Computed values

Compound  System  Functional  Remark  Reaction energy for chemisorption from the gas, with reaction at the surface (negative = exothermic) [eV]
AlMe3 adsorbed on Ge(100)-(2×1), with one OH and one H on each dimer, and every OH on the same side of the row  coverage 0.78 per nm², reacted: split into AlC2H7O (with OH from the surface, on O) and CH3 (on Ge), 1 Al-C bond opened  r2SCAN+rVV10  not checked against measurements; counts from the monomer, though the vapour can be largely dimers; other products may be lower  -2.70